Simulation summary

| crystal | space group | system | functional | remark | formation energy from the elements [eV/atom] | observed |
|---|---|---|---|---|---|---|
| AlBN₂ | No. 115 | - | PBEsol | - | -1.14 | - |
| LaLiGe | P63mc | - | r2SCAN | - | -0.78 | - |
| 6H-SiC | No. 186 | P63mc before relaxation | LDA | doubtful: it includes the strain energy of another functional's geometry | -0.30 | formation enthalpy = -65.2 kJ/mol (6H, 298 K) |
| WSiC₂ | No. 156 | - | r2SCAN | - | 0.24 | - |
| Zr₃ScN₄ | No. 221 | - | PBEsol | - | -2.03 | - |
| BeZnS₂ | No. 115 | - | LDA | - | -1.03 | - |
| RuAgPt2 | P3m1 | - | r2SCAN | - | 0.17 | - |
| KO₃Br | No. 160 | - | PBEsol | - | -0.76 | formation enthalpy = -360.2 kJ/mol (298 K) |
| tetragonal TiH₂ | - | - | r2SCAN | - | -0.55 | formation enthalpy = -144.3 kJ/mol (298.15 K) |
| Au5Sn | R32 | - | PBE+rVV10L | doubtful: it includes the strain energy of another functional's geometry | -0.05 | formation enthalpy = -34.8 kJ/mol (ζ′, hcp) |
| CdMgS2 | P3m1 | - | r2SCAN+D3(BJ) | - | -1.26 | - |
| Li₂CP₂ | No. 139 | - | PBEsol | - | 0.04 | - |
| cubic LaH₃ | - | - | r2SCAN | - | -0.68 | - |
| TiTaWAl5 | P4/mmm | - | optB86b-vdW | - | -0.22 | - |
| Pd2AuInSn | P3m1 | - | PBE | doubtful: it includes the strain energy of another functional's geometry | -0.34 | - |
| AlGa3P4 | I-42m | - | PET-OMat-S (machine-learned potential) | - | -0.47 | - |